Calculated properties

| Formula | Case | Theory | Remark | Result |
|---|---|---|---|---|
| single layer of MoS2 | one impact of a neutral 50 eV Ar atom, angle to normal: 55°, impact parameters: 1.18 Å and 1.53 Å (two top-layer S atoms), slab temperature: 0 K, depth origin: topmost host atom, positive downward | r2SCAN molecular dynamics | one trajectory, not a mean | r(projectile–nearest atom) at t = 26.5 fs 1.63 Å; r(projectile–nearest atom) at t = 27.5 fs 1.62 Å; r(projectile–nearest atom) at t = 41.7 fs 1.87 Å; r(projectile–nearest atom) at t = 58.2 fs 2.27 Å; r(projectile–nearest atom) at t = 80 fs 3.10 Å; r(projectile–nearest atom) at t = 96 fs 4.05 Å |
| bare MgO(100) surface | one impact of a neutral 5 eV H atom, incident along the normal, aimed at a point 0.1 Å from the highest Mg atom, on a line that passes 0.10 Å from Mg at the top and 0.09 Å from O 2.1 Å below the top, slab at 0 K, depths below the host's highest atom, negative above it | r2SCAN molecular dynamics | one trajectory, not a mean | r(projectile–nearest atom) at t = 12.7 fs 2.03 Å; r(projectile–nearest atom) at t = 14.8 fs 2.70 Å; r(projectile–nearest atom) at t = 17 fs 3.30 Å |
| α-quartz SiO2(0001) (9.7 geminal silanols per nm²) with 9.7 OH per nm² replaced by Cl | one impact of a neutral 50 eV Ar atom, perpendicular impact on a slab at 0 K, lateral offsets of 1.93 Å from Cl lying 0.7 Å above the uppermost host atom and 0.54 Å from O lying 1.4 Å below it, depth positive below that atom | r2SCAN molecular dynamics | one trajectory, not a mean | r(projectile–nearest atom) at t = 26.5 fs 1.57 Å; r(projectile–nearest atom) at t = 30.4 fs 1.42 Å; r(projectile–nearest atom) at t = 78.4 fs 2.58 Å; r(projectile–nearest atom) at t = 226.3 fs 2.72 Å; r(projectile–nearest atom) at t = 423.1 fs 2.84 Å; r(projectile–nearest atom) at t = 588.7 fs 2.77 Å |
| rearranged form of bare β-Si3N4(0001) | one impact of a neutral 5 eV Cl atom, incident along the normal, aimed at a point 0.1 Å from the highest Si atom, on a line that passes 0.10 Å from Si 0.6 Å below the top and 1.66 Å from N at the top, slab at 0 K, depths below the host's highest atom, negative above it | r2SCAN molecular dynamics | one trajectory, not a mean | r(projectile–nearest atom) at t = 119 fs 2.08 Å; r(projectile–nearest atom) at t = 161.2 fs 2.45 Å; r(projectile–nearest atom) at t = 203.3 fs 2.13 Å; r(projectile–nearest atom) at t = 245.4 fs 2.23 Å |
| pristine tungsten (110) surface | one impact of a neutral 25 eV Ne atom, incidence ⊥ surface, top-layer W 0.87 Å off the incident axis, another W 0.84 Å off it at depth 2.1 Å, slab T = 0 K, depth from the top host atom (+ below, − above) | r2SCAN molecular dynamics | one trajectory, not a mean | r(projectile–nearest atom) at t = 0.8 fs 3.82 Å; r(projectile–nearest atom) at t = 5 fs 3.19 Å; r(projectile–nearest atom) at t = 9.3 fs 2.57 Å; r(projectile–nearest atom) at t = 13.5 fs 1.97 Å; r(projectile–nearest atom) at t = 18.3 fs 1.46 Å; r(projectile–nearest atom) at t = 20.5 fs 1.41 Å |
| reconstructed F-terminated a-Al2O3 surface | one impact of a neutral 25 eV H atom, perpendicular incidence, target point 0.1 Å from the highest Al, line 0.84 Å from F lying 1.3 Å above the top and 0.10 Å from Al lying at the top, substrate at 0 K, depth zero at the host's highest atom and negative above it | r2SCAN molecular dynamics | one trajectory, not a mean; a learned potential made the glass | r(projectile–nearest atom) at t = 5.6 fs 0.74 Å; r(projectile–nearest atom) at t = 6.6 fs 1.07 Å; r(projectile–nearest atom) at t = 8.6 fs 2.19 Å; r(projectile–nearest atom) at t = 10.5 fs 2.32 Å; r(projectile–nearest atom) at t = 11.5 fs 2.39 Å; r(projectile–nearest atom) at t = 13.4 fs 2.97 Å |
| clean monoclinic HfO2(-111) surface | one impact of a neutral 25 eV Ar atom, at 30° polar incidence onto a 0 K slab, trajectory passing 0.55 Å from Hf 1.2 Å below the top and 1.68 Å from O 0.6 Å below the top, depths measured from the host's highest atom, positive downward, negative above | r2SCAN molecular dynamics | one trajectory, not a mean | r(projectile–nearest atom) at t = 1.2 fs 3.42 Å; r(projectile–nearest atom) at t = 7.1 fs 3.12 Å; r(projectile–nearest atom) at t = 13 fs 2.93 Å; r(projectile–nearest atom) at t = 18.9 fs 2.47 Å; r(projectile–nearest atom) at t = 24.9 fs 1.88 Å; r(projectile–nearest atom) at t = 30.2 fs 1.60 Å |
| bare TiN(100) surface | one impact of a neutral 50 eV Ar atom, normal incidence, aimed 0.1 Å from the highest Ti atom, along a line passing 0.10 Å from Ti 0.2 Å below the top and 0.10 Å from N 2.2 Å below the top, slab at 0 K, depths measured down from the host's highest atom, negative above it | r2SCAN molecular dynamics | one trajectory, not a mean | r(projectile–nearest atom) at t = 0.8 fs 4.25 Å; r(projectile–nearest atom) at t = 5 fs 3.60 Å; r(projectile–nearest atom) at t = 9.2 fs 2.95 Å; r(projectile–nearest atom) at t = 13.4 fs 2.30 Å; r(projectile–nearest atom) at t = 17.7 fs 1.67 Å; r(projectile–nearest atom) at t = 21.9 fs 1.33 Å |